Computed values

a-InGaZnO (In:Ga:Zn = 1:1:4), O atom (bonded to 1 In, 1 Ga and 2 Zn; 2.85 Å from the defect) (the higher in shift of 2 such) at an O vacancy (charge 0; the missing O was bonded to 1 Ga and 2 Zn; nearest metals Ga at 1.5 Å, Zn at 1.7 Å, Zn at 1.7 Å, Zn at 3.4 Å and Zn at 3.4 Å) by r²SCAN (remark: not checked against measurements; a learned potential made the glass; with the core hole its sign may differ) → initial-state O 1s core-level binding energy shift relative to the O average in the defect-free film 0.74 eV, change in the atom's initial-state O 1s binding energy on introducing the defect -0.01 eV
reduced-density amorphous InGaZnO$_4$ (ρ = 4.75 g cm⁻³), O atom (neighbours Ga at 1.84 Å (which has 5 O), Zn at 1.88 Å (4 O), In at 2.09 Å (5 O); 2.75 Å from the defect) at interstitial H (charge -1; as H on metal; nearest metals In at 1.9 Å, In at 1.9 Å, Ga at 3.2 Å, Ga at 3.2 Å and Zn at 3.3 Å) by r²SCAN (remark: not checked against measurements; a learned potential made the glass; usually not the lowest form at this charge; includes a lasting rearrangement of the glass; without the cell's charged background, about 0.2 eV higher per unit of positive charge; with the core hole its sign may differ) → initial-state O 1s core-level binding energy shift relative to the O average in the defect-free film -0.80 eV, change in the atom's initial-state O 1s binding energy on introducing the defect -1.41 eV
a-InGaZnO (In:Ga:Zn = 1:2:1), O atom (bonded to 1 In and 2 Ga; 3.22 Å from the defect) at an O vacancy (charge +2; the missing O was bonded to 1 In and 2 Ga; nearest metals In at 1.8 Å, Ga at 1.9 Å, Ga at 2.2 Å, Ga at 3.5 Å and Zn at 3.7 Å) by r²SCAN (remark: not checked against measurements; a learned potential made the glass; includes a lasting rearrangement of the glass; without the cell's charged background, about 0.2 eV higher per unit of positive charge; with the core hole its sign may differ) → initial-state O 1s core-level binding energy shift relative to the O average in the defect-free film -0.19 eV, change in the atom's initial-state O 1s binding energy on introducing the defect 0.24 eV
In-Ga-O in the amorphous phase (In:Ga at. ratio 2:1), O atom (bonded to 3 In and 1 Ga; 3.83 Å from the defect) at interstitial H (charge -1; as H on metal; nearest metals Ga at 1.8 Å, In at 1.8 Å, In at 2.9 Å, Ga at 3.0 Å and Ga at 3.3 Å) by r²SCAN (remark: not checked against measurements; a learned potential made the glass; usually not the lowest form at this charge; without the cell's charged background, about 0.2 eV higher per unit of positive charge; with the core hole its sign may differ) → initial-state O 1s core-level binding energy shift relative to the O average in the defect-free film 0.20 eV, change in the atom's initial-state O 1s binding energy on introducing the defect -0.05 eV
a-InGaZnO (In:Ga:Zn = 1:3:6), O atom (bonded to 2 Ga and 1 Zn; to 2 Ga and 2 Zn without the defect; 3.36 Å from the defect) at an O vacancy (charge +2; the missing O was bonded to 1 In and 3 Zn; nearest metals Zn at 2.2 Å, In at 2.4 Å, Zn at 2.8 Å, Ga at 3.0 Å and Zn at 3.0 Å) by r²SCAN (remark: not checked against measurements; a learned potential made the glass; without the cell's charged background, about 0.2 eV higher per unit of positive charge; with the core hole its sign may differ) → initial-state O 1s core-level binding energy shift relative to the O average in the defect-free film 0.01 eV, change in the atom's initial-state O 1s binding energy on introducing the defect -0.51 eV
Ga-Zn-O in the amorphous phase (Ga:Zn at. ratio 1:1), O atom (bonded to 2 Ga and 1 Zn; 3.45 Å from the defect) at an O vacancy holding two H (charge 0; as two H on metals; the missing O was bonded to 2 Ga and 1 Zn; nearest metals Ga at 1.8 Å, Zn at 1.9 Å, Ga at 2.2 Å, Zn at 3.2 Å and Ga at 3.2 Å) by r²SCAN (remark: not checked against measurements; a learned potential made the glass; with the core hole its sign may differ) → initial-state O 1s core-level binding energy shift relative to the O average in the defect-free film -0.09 eV, change in the atom's initial-state O 1s binding energy on introducing the defect -0.16 eV
a-InGaZnO (In:Ga:Zn = 5:1:3), O atom (bonded to 2 In and 2 Zn; 3.48 Å from the defect) at interstitial H (charge -1; as a hydroxyl; nearest metals In at 2.4 Å, In at 2.6 Å, In at 2.6 Å, Ga at 2.7 Å and In at 3.0 Å) by r²SCAN (remark: not checked against measurements; a learned potential made the glass; the structure isn't a minimum in HSE06; it may ionize in a larger cell; metals trap two of the electrons, and in HSE06 such forms are almost never as stable as charge +1; without the cell's charged background, about 0.2 eV higher per unit of positive charge; with the core hole its sign may differ) → initial-state O 1s core-level binding energy shift relative to the O average in the defect-free film 0.10 eV, change in the atom's initial-state O 1s binding energy on introducing the defect -0.15 eV
a-InGaZnO (In:Ga:Zn = 2:1:1), O atom (bonded to 3 In and 1 Zn; to 2 In and 1 Zn without the defect; 3.70 Å from the defect) at an O vacancy (charge +2; the missing O was bonded to 1 In, 1 Ga and 1 Zn; nearest metals Ga at 2.1 Å, Zn at 2.1 Å, In at 2.3 Å, In at 3.7 Å and In at 3.8 Å) by r²SCAN (remark: not checked against measurements; a learned potential made the glass; without the cell's charged background, about 0.2 eV higher per unit of positive charge; with the core hole its sign may differ) → initial-state O 1s core-level binding energy shift relative to the O average in the defect-free film 0.24 eV, change in the atom's initial-state O 1s binding energy on introducing the defect 0.46 eV
amorphous In-Ga-Zn oxide (In:Ga:Zn = 1:3:2), O atom (bonded to 2 Ga and 1 Zn; 3.08 Å from the defect) at an O vacancy holding one H (charge -1; as H on metal; the missing O was bonded to 3 Ga; nearest metals Ga at 1.6 Å, Ga at 1.8 Å, Ga at 2.1 Å, Ga at 3.4 Å and Ga at 3.6 Å) by r²SCAN (remark: not checked against measurements; a learned potential made the glass; metals trap two of the electrons, and in HSE06 such forms are almost never as stable as charge +1; without the cell's charged background, about 0.2 eV higher per unit of positive charge; with the core hole its sign may differ) → initial-state O 1s core-level binding energy shift relative to the O average in the defect-free film 0.27 eV, change in the atom's initial-state O 1s binding energy on introducing the defect 0.00 eV
a-InGaZnO (In:Ga:Zn = 2:2:1), O atom (bonded to 3 In and 1 Zn; 3.91 Å from the defect) at interstitial H (charge +1; as a hydroxyl; nearest metals Ga at 2.5 Å, Ga at 2.5 Å, In at 2.6 Å, Ga at 2.7 Å and In at 3.1 Å) by r²SCAN (remark: not checked against measurements; a learned potential made the glass; without the cell's charged background, about 0.2 eV higher per unit of positive charge; with the core hole its sign may differ) → initial-state O 1s core-level binding energy shift relative to the O average in the defect-free film 0.60 eV, change in the atom's initial-state O 1s binding energy on introducing the defect 0.14 eV
amorphous In$_2$O$_3$, O atom (bonded to 3 In; 3.75 Å from the defect) at interstitial H (charge +1; as a hydroxyl; nearest metals In at 2.6 Å, In at 2.6 Å, In at 2.6 Å, In at 3.1 Å and In at 3.5 Å) by r²SCAN (remark: not checked against measurements; a learned potential made the glass; without the cell's charged background, about 0.2 eV higher per unit of positive charge; with the core hole its sign may differ) → initial-state O 1s core-level binding energy shift relative to the O average in the defect-free film 0.37 eV, change in the atom's initial-state O 1s binding energy on introducing the defect 0.30 eV
a-InGaZnO (In:Ga:Zn = 10:1:1), O atom (bonded to 4 In; 3.00 Å from the defect) at an O vacancy holding one H (charge +1; as H on metal; the missing O was bonded to 3 In; nearest metals In at 1.9 Å, In at 2.2 Å, In at 2.8 Å, In at 3.3 Å and In at 3.6 Å) by r²SCAN (remark: not checked against measurements; a learned potential made the glass; without the cell's charged background, about 0.2 eV higher per unit of positive charge; with the core hole its sign may differ) → initial-state O 1s core-level binding energy shift relative to the O average in the defect-free film 0.41 eV, change in the atom's initial-state O 1s binding energy on introducing the defect 0.35 eV
a-InGaZnO (In:Ga:Zn = 3:1:1), O atom (bonded to 4 In; 2.86 Å from the defect) at an O vacancy holding one H (charge +1; as H on metal; the missing O was bonded to 3 In and 1 Ga; nearest metals Ga at 1.7 Å, In at 2.3 Å, In at 2.6 Å, In at 2.7 Å and In at 3.3 Å) by r²SCAN (remark: not checked against measurements; a learned potential made the glass; without the cell's charged background, about 0.2 eV higher per unit of positive charge; with the core hole its sign may differ) → initial-state O 1s core-level binding energy shift relative to the O average in the defect-free film -0.18 eV, change in the atom's initial-state O 1s binding energy on introducing the defect -0.15 eV
In-Zn-O in the amorphous phase (In:Zn at. ratio 1:1), O atom (bonded to 3 In; 2.79 Å from the defect) at interstitial H (charge -1; as H on metal; nearest metals In at 1.8 Å, In at 2.0 Å, In at 2.9 Å, In at 2.9 Å and In at 3.0 Å) by r²SCAN (remark: not checked against measurements; a learned potential made the glass; usually not the lowest form at this charge; without the cell's charged background, about 0.2 eV higher per unit of positive charge; with the core hole its sign may differ) → initial-state O 1s core-level binding energy shift relative to the O average in the defect-free film -0.60 eV, change in the atom's initial-state O 1s binding energy on introducing the defect -0.17 eV
In-Ga-O in the amorphous phase (In:Ga at. ratio 3:1), O atom (bonded to 2 In and 1 Ga; 3.98 Å from the defect) at an O vacancy (charge 0; the missing O was bonded to 1 In and 2 Ga; nearest metals Ga at 2.0 Å, In at 2.0 Å, Ga at 2.7 Å, Ga at 3.2 Å and In at 3.5 Å) by r²SCAN (remark: not checked against measurements; a learned potential made the glass; with the core hole its sign may differ) → initial-state O 1s core-level binding energy shift relative to the O average in the defect-free film -0.38 eV, change in the atom's initial-state O 1s binding energy on introducing the defect -0.07 eV
a-InGaZnO (In:Ga:Zn = 3:2:1), O atom (bonded to 3 In and 1 Ga; 3.95 Å from the defect) at interstitial H (charge -1; as a hydroxyl; nearest metals Ga at 2.4 Å, Zn at 2.6 Å, In at 2.7 Å, Ga at 2.8 Å and In at 2.9 Å) by r²SCAN (remark: not checked against measurements; a learned potential made the glass; it may ionize in a larger cell; metals trap two of the electrons, and in HSE06 such forms are almost never as stable as charge +1; without the cell's charged background, about 0.2 eV higher per unit of positive charge; with the core hole its sign may differ) → initial-state O 1s core-level binding energy shift relative to the O average in the defect-free film 0.81 eV, change in the atom's initial-state O 1s binding energy on introducing the defect 0.14 eV
amorphous In-Ga oxide (In:Ga = 1:2), O atom (bonded to 1 In and 2 Ga; to 1 In and 3 Ga without the defect; 3.02 Å from the defect) at interstitial H (charge +1; as a hydroxyl; nearest metals Ga at 2.4 Å, Ga at 2.4 Å, Ga at 2.7 Å, Ga at 2.8 Å and Ga at 3.0 Å) by r²SCAN (remark: not checked against measurements; a learned potential made the glass; includes a lasting rearrangement of the glass; without the cell's charged background, about 0.2 eV higher per unit of positive charge; with the core hole its sign may differ) → initial-state O 1s core-level binding energy shift relative to the O average in the defect-free film 0.11 eV, change in the atom's initial-state O 1s binding energy on introducing the defect -0.08 eV
amorphous In-Ga-Zn oxide (In:Ga:Zn = 4:2:3), O atom (bonded to 2 In and 2 Ga; 3.68 Å from the defect) at interstitial H (charge +1; as a hydroxyl; nearest metals Zn at 2.3 Å, In at 2.4 Å, Ga at 2.5 Å, Zn at 2.7 Å and In at 3.0 Å) by r²SCAN (remark: not checked against measurements; a learned potential made the glass; includes a lasting rearrangement of the glass; without the cell's charged background, about 0.2 eV higher per unit of positive charge; with the core hole its sign may differ) → initial-state O 1s core-level binding energy shift relative to the O average in the defect-free film -0.13 eV, change in the atom's initial-state O 1s binding energy on introducing the defect -0.03 eV
In-Zn-O in the amorphous phase (In:Zn at. ratio 1:5), O atom (bonded to 1 In and 2 Zn; to 1 In and 3 Zn without the defect; 2.95 Å from the defect) at an O vacancy holding one H (charge +1; as H on metal; the missing O was bonded to 1 In and 3 Zn; nearest metals Zn at 1.9 Å, Zn at 2.0 Å, In at 2.4 Å, Zn at 2.8 Å and Zn at 3.1 Å) by r²SCAN (remark: not checked against measurements; a learned potential made the glass; without the cell's charged background, about 0.2 eV higher per unit of positive charge; with the core hole its sign may differ) → initial-state O 1s core-level binding energy shift relative to the O average in the defect-free film 0.04 eV, change in the atom's initial-state O 1s binding energy on introducing the defect 0.14 eV
In-Zn-O in the amorphous phase (In:Zn at. ratio 2:1), O atom (bonded to 2 In and 2 Zn; 2.73 Å from the defect) at interstitial H (charge -1; as a hydroxyl; nearest metals Zn at 2.5 Å, Zn at 2.6 Å, In at 2.6 Å, In at 2.6 Å and In at 2.8 Å) by r²SCAN (remark: not checked against measurements; a learned potential made the glass; it may ionize in a larger cell; metals trap two of the electrons, and in HSE06 such forms are almost never as stable as charge +1; includes a lasting rearrangement of the glass; without the cell's charged background, about 0.2 eV higher per unit of positive charge; with the core hole its sign may differ) → initial-state O 1s core-level binding energy shift relative to the O average in the defect-free film -0.12 eV, change in the atom's initial-state O 1s binding energy on introducing the defect -0.07 eV
a-InGaZnO (In:Ga:Zn = 3:1:2), O atom (bonded to 3 In and 1 Zn; 3.38 Å from the defect) at an O vacancy (charge +2; the missing O was bonded to 1 In, 1 Ga and 2 Zn; nearest metals Zn at 2.3 Å, In at 2.7 Å, Zn at 2.7 Å, Ga at 2.9 Å and Ga at 3.3 Å) by r²SCAN (remark: not checked against measurements; a learned potential made the glass; without the cell's charged background, about 0.2 eV higher per unit of positive charge; with the core hole its sign may differ) → initial-state O 1s core-level binding energy shift relative to the O average in the defect-free film 0.25 eV, change in the atom's initial-state O 1s binding energy on introducing the defect 0.03 eV
a-InGaZnO (In:Ga:Zn = 1:1:2), O atom (bonded to 1 In, 1 Ga and 1 Zn; 2.79 Å from the defect) at an O vacancy holding one H (charge +1; as H on metal; the missing O was bonded to 1 In and 2 Zn; nearest metals Zn at 1.8 Å, In at 2.0 Å, Zn at 2.8 Å, Zn at 2.9 Å and Zn at 3.0 Å) by r²SCAN (remark: not checked against measurements; a learned potential made the glass; without the cell's charged background, about 0.2 eV higher per unit of positive charge; with the core hole its sign may differ) → initial-state O 1s core-level binding energy shift relative to the O average in the defect-free film -0.09 eV, change in the atom's initial-state O 1s binding energy on introducing the defect 0.08 eV
a-InGaZnO (In:Ga:Zn = 5:1:6), O atom (bonded to 3 In; 2.97 Å from the defect) at interstitial H (charge -1; as a hydroxyl; nearest metals Zn at 2.3 Å, In at 2.6 Å, In at 2.8 Å, Zn at 2.9 Å and In at 2.9 Å) by r²SCAN (remark: not checked against measurements; a learned potential made the glass; it may ionize in a larger cell; metals trap two of the electrons, and in HSE06 such forms are almost never as stable as charge +1; without the cell's charged background, about 0.2 eV higher per unit of positive charge; with the core hole its sign may differ) → initial-state O 1s core-level binding energy shift relative to the O average in the defect-free film 0.02 eV, change in the atom's initial-state O 1s binding energy on introducing the defect 0.03 eV
amorphous In-Ga-Zn oxide (In:Ga:Zn = 2:1:2), O atom (neighbours Zn at 1.95 Å (which has 4 O), In at 2.09 Å (6 O), In at 2.16 Å (6 O), In at 2.26 Å (6 O)), defect-free, quenched sample 2 by r²SCAN (remark: not checked against measurements; a learned potential made the glass) → initial-state O 1s core-level binding energy shift relative to the O average in the defect-free film -0.06 eV